First-principles data

SCAN predicts that K2Ba2GaBO6 [Cm] (remark: doubtful: it includes the strain energy of another functional's geometry) has a heat of formation of -2.42 eV atom⁻¹.
vdW-DF3-opt1 gives Ti₅S₄ [I4/m, no. 87] a heat of formation of -1.47 eV atom⁻¹.
hybrid DFT (HSE06) gives Mg₃YAu₄ [P4/mmm, no. 123] (remark: doubtful: it includes the strain energy of another functional's geometry) a heat of formation of -0.66 eV atom⁻¹.
DFT (r2SCAN) predicts that 2H-ScCuO2 [P63/mmc] has a heat of formation of -2.62 eV atom⁻¹.
DFT-PBEsol gives Al₄GaP₄As [Imm2, no. 44] a heat of formation of -0.51 eV atom⁻¹.
DFT (r2SCAN) gives ordered Mo₀.₅W₀.₅Fe₄ [Cmmm, no. 65] a heat of formation of 0.08 eV atom⁻¹.
DFT-PBEsol gives V4Mo3W [Fmmm] a heat of formation of -0.09 eV atom⁻¹.
DFT-PBEsol predicts that MgMoIr₂ [P4/mmm, no. 123] has a heat of formation of -0.32 eV atom⁻¹.
hybrid DFT (HSE06) gives MoFeCoPb [F4̄3m, no. 216] (remark: doubtful) a heat of formation of 0.60 eV atom⁻¹.
vdW-DF2 gives VFeIrPt [Pmmm, no. 47] (remark: doubtful) a heat of formation of -0.39 eV atom⁻¹.
SOGGA predicts that MgNi₂In [P4/mmm, no. 123] has a heat of formation of -0.18 eV atom⁻¹.
DFT-PBEsol predicts that HfNb₂MoC₄ [P2/m, no. 10] has a heat of formation of -0.56 eV atom⁻¹.
r2SCAN+SOC predicts that NbPdGa [I4mm, no. 107] has a heat of formation of -0.48 eV atom⁻¹.
WC predicts that Cs₂Te₅ [C2/m, no. 12] (remark: doubtful: it includes the strain energy of another functional's geometry) has a heat of formation of -0.61 eV atom⁻¹.
hybrid DFT (HSE06) predicts that HfWGaC [P-3m1] (remark: doubtful: it includes the strain energy of another functional's geometry) has a heat of formation of -0.39 eV atom⁻¹.
TM gives Sr₂SiGeN₄ [I4̄, no. 82] a heat of formation of -0.96 eV atom⁻¹.